{"compound": "BCl3 on hydroxyl-covered α-Al2O3 (0001) with μ1-OH and bridging OH densities of 5.1 and 5.1 nm⁻², respectively", "system": "adsorbed as the whole molecule, 0.73 per square nanometre", "method": "ωB97M-V//r2SCAN+rVV10", "remark": "not checked against measurements; at best metastable, as a reacted form is lower in r2SCAN+rVV10", "adsorption energy (negative if bound) [eV]": -1.42}